Simulation summary

At the transition-state theory on ωB97M-V//r2SCAN+rVV10 level, the reaction O-H* + Y(MeCp)3 → O-Y(MeCp)2* + MeCpH (Y(MeCp)3 = tris(methylcyclopentadienyl)yttrium) at a full inhibitor layer of butanethiol (bound by BuSH + OH* → C4H9S* + H2O; 3.3 per nm²) on non-crystalline HfO₂ with 6.7 surface OH groups per square nanometer (1.19 nm² slab cell, gas phase at 10 Pa) (remark: not checked against measurements; a spectator ligand has slipped on or left its metal; a surface atom is drawn up, over an unknown barrier; an unconfirmed saddle; crowded by its periodic images; one patch of a glass that a learned potential made; with estimated vibrations) shows a log10(k/s⁻¹) from the adsorbed state at 250 °C of -11.7.